* wurtzite AlN alloyed with Ga at 83.3% of the cation sites, stress-free, one quasi-random Ga40Al8N48 cell, uniform polarization reversal through the layered hexagonal structure: r2SCAN+rVV10 P<sub>sp</sub> (half the switching charge along c) 134.8 μC cm⁻², mean anion shift relative to the cation sublattice 1.264 Å, Z* of an anion averaged over its travel -2.97 e
* Zr substituting for Hf at the 180° domain wall on (100) in ferroelectric orthorhombic (Pca2_1) Hf<sub>0.5</sub>Zr<sub>0.5</sub>O<sub>2</sub>, with the tetragonal pattern kept and the polar layers in register, cations ordered in planes that alternate along c, charge 0, defect at (0, 0, 0) of the non-polar parent's cell, one defect per 51 Å² of wall: r2SCAN on r2SCAN+rVV10 geometries (remark: not checked against measurements) absolute energy difference between the two domains 0.002 eV
* amorphous InGaZnO_x (In/Ga/Zn molar ratio 2/1/1), O atom (bonded to 1 In and 2 Ga; 2.91 Å from the defect) at interstitial H (charge -1; as H on metal; nearest metals In at 1.9 Å, In at 2.0 Å, Ga at 3.2 Å, Ga at 3.3 Å and In at 3.3 Å): r2SCAN (remark: such values missed their lab check; a learned potential made the glass; usually not the lowest form at this charge) ¹⁷O NMR quadrupolar coupling parameter C_Q 5.36 MHz, quadrupolar asymmetry parameter η<sub>Q</sub> 0.43
* OH-terminated amorphous HfO<sub>2</sub> (6.7 OH nm⁻²), reaction O-H* + MoO2Cl2 → O-MoO2Cl* + HCl at a full inhibitor layer of trimethoxy(propyl)silane (bound by Si(nPr)(OMe)3 + H* → SiC5H13O2* + CH4O; 2.5 per nm²), less one molecule per cell,, 1.19 nm² cell: r2SCAN+rVV10 (remark: not checked against measurements; one patch of a glass that a learned potential made; the separated products may be too high) overall energy change of reaction from isolated reactants to isolated products -0.62 eV
* amorphous InGaZnO4 of low density (5.53 g/cm³), O atom (bonded to 2 Ga and 1 Zn; 3.68 Å from the defect) at an O vacancy holding two H (charge +2; as one H on metal and a hydroxyl; the missing O was bonded to 2 In and 1 Zn; nearest metals In at 2.1 Å, In at 2.1 Å, Zn at 2.6 Å, Zn at 3.6 Å and Zn at 3.6 Å): LAK on r2SCAN geometries (remark: such values missed their lab check; a learned potential made the glass) ¹⁷O NMR quadrupolar coupling parameter C_Q 4.64 MHz
* amorphous Si<sub>3</sub>N<sub>4</sub> surface with 4.3 NH<sub>2</sub> nm⁻² and 4.3 NH nm⁻², reaction [C5H7O2]* + Hf(NMe2)4 → NMe2* + [C5H7O2]Hf(NMe2)3 (Hf(NMe2)4 = tetrakis(dimethylamido)hafnium) at a full inhibitor layer of acetylacetone (enol) (bound by Hacac + NH2* → C5H7O2* + NH3; 3.4 per nm²), less one molecule per cell,, 1.16 nm² cell: r2SCAN+rVV10 (remark: not checked against measurements; from a constrained structure, not a true saddle; its edge-sharing tetrahedra may be unusually reactive; one patch of a glass that a learned potential made; the slab has a lower form) apparent activation energy relative to the separated reactants 2.94 eV, energy barrier with respect to the adsorbed state 4.01 eV
* 4H-SiC(0001) slab with every top-layer silicon atom terminated by one hydrogen atom, reaction Si-H* + HfCl4 → Si-HfCl3* + HCl, 0.98 nm² cell, gas at 10 Pa: transition-state theory on rev-vdW-DF2//r2SCAN+rVV10 (remark: this method missed its lab check on sticking probabilities; on the hexagonally stacked one of this polytype's two terraces; with estimated vibrations) log10 of the surface reaction rate constant relative to the adsorbed state, k in s⁻¹, T = 250 °C -14.2
* •Si≡Si_2O defect in the near-interface region of HfO<sub>2</sub>/SiO<sub>2</sub> on (001)-oriented Si (structural model 2), 0.5 Å into the Si from interface 4, the lower (001) face of Si against SiO2, total charge 0, reaction: Si• + H2 → Si-H + H: HISS + transition-state theory with a kT/h prefactor (remark: one path at one site in one model; the released atom ends up bonded, not free; the same calculation in HSE06 missed its lab check) base-10 logarithm of the zero-point-corrected forward rate in s⁻¹ at 125 °C 0.3, base-10 logarithm of the zero-point-corrected forward rate in s⁻¹ at 400 °C 5.7, log10 k_−1 (k_−1 in s⁻¹, reverse step, ZPE-corrected) at 125 °C -2.7, log10 k_−1 (k_−1 in s⁻¹, reverse step, ZPE-corrected) at 400 °C 3.9
* gaseous SiMe2(NHMe), name: dimethyl(methylamido)silicon: binary-encounter-Bethe (BEB) theory on Hartree-Fock orbitals with an ωB97M-V threshold (remark: not checked against measurements) k<sub>iz</sub> (Maxwellian, T<sub>e</sub> = 2 eV) 9.5e-16 m³/s, k<sub>iz</sub> (Maxwellian, T<sub>e</sub> = 3 eV) 4.7e-15 m³/s, k<sub>iz</sub> (Maxwellian, T<sub>e</sub> = 5 eV) 2.3e-14 m³/s, k<sub>iz</sub> (Maxwellian, T<sub>e</sub> = 10 eV) 1.1e-13 m³/s
* In<sub>0.5</sub>Ga<sub>0.5</sub>P(001)-2×2:H, reaction In(CH3)3(g) + H* → In(CH3)2* + CH4(g) (exchange with a surface group; the molecule's C atom bonds to the surface group's H atom, and the rest of the molecule stays on the surface) at a surface P atom, one H on each dimer, 1.28 nm² cell: r2SCAN+rVV10 (remark: one random arrangement of the alloy) zero-point energy correction to the activation energy from the adsorbed state -0.06 eV, ZPE correction to the transition state energy, referenced to the separated reactants -0.03 eV, change in the pre-reaction adsorption energy on including ZPE 0.03 eV, zero-point vibrational energy (ZPVE) correction to the reaction energy between separated reactants and separated products 0.07 eV
* alpha-quartz SiO2 (P3221), B on Si's site next to C on Si's site, charge 0, C1 symmetry, atom: the defect's C, with 3 O as neighbours: r2SCAN highest local vibrational mode (LVM) frequency with only this atom allowed to move 1467 cm^-1, middle principal Einstein frequency of the atom with the rest of the lattice held fixed 1067 cm^-1, Einstein wavenumber along the softest principal axis (all other atoms fixed) 693 cm^-1
* alpha-Al<sub>2</sub>O<sub>3</sub> (R-3c), As<sub>O</sub>, charge 0, spin 1/2, about C2 symmetry, nucleus: O with 4 Al at 1.85 to 1.95 Å, 2.96 Å from the atom with the most spin, mean of 2 alike: DD-PBE0 on HSE06 geometries ¹⁷O hyperfine coupling (A<sub>xx</sub> + A<sub>yy</sub> + A<sub>zz</sub>)/3 -8.93 MHz, axial component of the ¹⁷O hyperfine tensor, (A∥ − A<sub>iso</sub>)/2 -2.30 MHz, nuclear quadrupole coupling constant of ¹⁷O -2.61 MHz, site spin magnetisation (Voronoi-cell integration) 0.016 electrons
* Pca2₁ HfO<sub>2</sub> with 6.25% Mn on cation sites, compensated by vacancies on 3.12% of O sites, stress-free, one quasi-random Hf30Mn2O62 cell, single domain, axis 1 the long one and 3 along the polarization as counted from fluorite: r2SCAN (remark: not checked against measurements) elastic constant C<sub>11</sub> 352 GPa, elastic constant C<sub>22</sub> 379 GPa, elastic constant C<sub>33</sub> 388 GPa, elastic constant C<sub>23</sub> 127 GPa, elastic constant C<sub>13</sub> 107 GPa, elastic constant C<sub>12</sub> 134 GPa
* phosphorus at the Σ5 (001) twist grain boundary in body-centered cubic molybdenum, most stable site, one solute atom per 0.99 nm²: r2SCAN distance from the P solute to the nearest Mo atom 2.50 Å, Bader charge of the P solute -1.13 e, volume of the Voronoi polyhedron around the P solute 14.3 Å^3
* amorphous In-Ga-Zn oxide (In:Ga:Zn = 1:1:2), Zn atom (bonded to 4 O; to 5 O without the defect; 2.42 Å from the defect) at interstitial H (charge -1; as a hydroxyl; nearest metals Zn at 2.4 Å, Zn at 2.4 Å, Zn at 2.5 Å, Ga at 2.8 Å and In at 3.0 Å): LAK on r2SCAN geometries (remark: such values missed their lab check; a learned potential made the glass; it may ionize in a larger cell; metals trap two of the electrons, and in HSE06 such forms are almost never as stable as charge +1) ⁶⁷Zn NMR quadrupolar coupling parameter C_Q 20.5 MHz
* H-capped Si(110) with H bonded 1:1 to the top-layer Si atoms, C atom (in C5H9O2; bonded to 2 C and O) of reacted acetylacetone (enol) (turned into C5H9O2 (with H from the slab, on Si)), coverage 0.80 per nm²: r2SCAN+rVV10 (remark: other products may be lower) minimum C–C bond length 1.34 Å, longest C–C bond 1.49 Å, bond distance R(C–O) 1.36 Å, vertical distance above the highest heavy atom of the adsorbate-free surface 3.5 Å
* 10-cation-layer free-standing (11-20) slab of hexagonal wurtzite GaN (P63mc), with 4 H2O taken up on each face per 29 Å² cell: r2SCAN on r2SCAN+rVV10 geometries (remark: not checked against measurements; some molecules are loosely bound and turn easily; sensitive to the arrangement of H) unsigned vacuum potential jump ΔV<sub>vac</sub> between opposite faces 0.01 eV
* single gas-phase pair of neutral Y and Zr atoms, lowest electronic state found, classical scattering by the repulsive part of the potential, Zr striking Y at rest, by laboratory energy: scalar-relativistic r2SCAN (remark: not checked against measurements) nuclear stopping cross section at 203 eV 495 eV Å², nuclear stopping cross section at 608 eV 942 eV Å², nuclear stopping cross section at 2026 eV 1680 eV Å², nuclear stopping cross section at 6078 eV 2610 eV Å²
* an intermediate of the gas-phase oxidative addition RhCl(CO) + SiH4 → RhH(SiH3)Cl(CO), triplet, with both the old and the new bonds, off the path: r2SCAN-D4//ωB97X-D3(BJ) (remark: not checked against measurements) H<sub>rel</sub> (298 K, separated reactants as zero) -74.1 kJ/mol
* orthorhombic Ca<sub>2</sub>Pt<sub>2</sub>Cd (Immm), r2SCAN structure, axes a < b < c: PBEsol + Boltzmann transport with a constant mean free path (remark: not checked against measurements) [ρ(B) − ρ(0)]/ρ(0) (orbital, B ⊥ J, mean of three axes, Bλ = 100 T nm) 0.84 %, [ρ(B) − ρ(0)]/ρ(0) (orbital, B ⊥ J, mean of three axes, Bλ = 1000 T nm) 26 %, longitudinal orbital MR (three-axis average, field × mean free path = 100 T nm) 0.35 %, longitudinal orbital MR (three-axis average, field × mean free path = 1000 T nm) 8.5 %
* ZnF(ads) on Rh(111): r2SCAN+rVV10//rev-vdW-DF2 (remark: the same calculation in rev-vdW-DF2 missed its lab check; the slab's lower magnetic state isn't used) formation energy E<sub>f</sub> with respect to solid zinc and gaseous HF and H<sub>2</sub> -1.08 eV
* Hf(NEtMe)4 adsorbed on bare InP(110), coverage 0.68 per nm², intact: r2SCAN+rVV10 min. d(Hf–P), adsorbate Hf to surface P 2.79 Å, min. d(N–In), adsorbate N to surface In 2.31 Å, largest-magnitude change in Hf-N bond length on adsorption (signed) 0.247 Å, largest-magnitude change in C-N bond length on adsorption (signed) 0.028 Å, largest-magnitude change in C-H bond length on adsorption (signed) -0.012 Å
* amorphous InGaZnO_x (In/Ga/Zn molar ratio 2/1/3), In atom (neighbours O at 2.05, 2.13, 2.20 and 2.20 Å; nearest metal Zn at 3.18 Å; 3.45 Å from the defect) with the most spin in its sphere at an O vacancy holding one H (charge 0; as H on metal; the missing O was bonded to 2 In and 1 Zn; nearest metals Zn at 1.8 Å, In at 2.1 Å, In at 2.3 Å, In at 3.4 Å and Zn at 3.4 Å): LAK on r2SCAN geometries (remark: a learned potential made the glass; it may ionize in a larger cell; this form is never the stable one in HSE06) s-like net spin within the atom's PAW radius 0.057 electrons, spin-up minus spin-down p occupancy of the atom's PAW sphere 0.058 electrons, on-site d spin population (PAW sphere) 0.011 electrons
* a bilayer of α-In2Se3-type Ga2Se3 (fourfold side down) on α-In2Se3-type Ga2Se3 (fourfold side up) in AcBbA BcCaB stacking, sites lettered from the bottom, anions in capitals: HSE06 on r2SCAN+rVV10 geometries (remark: not checked against measurements) VBM energy at 0.32 of the Γ→M path referenced to the vacuum level above -6.627 eV, proportion of the valence-band-edge state localised in layer 1 from the bottom 3 %, proportion of the valence-band-edge state localised in layer 2 from the bottom 97 %, Γ-point CB edge position vs. top vacuum level -4.970 eV, layer 1 character of the conduction-band minimum (bottom layer = 1) 50 %, layer 2 character of the conduction-band minimum (bottom layer = 1) 50 %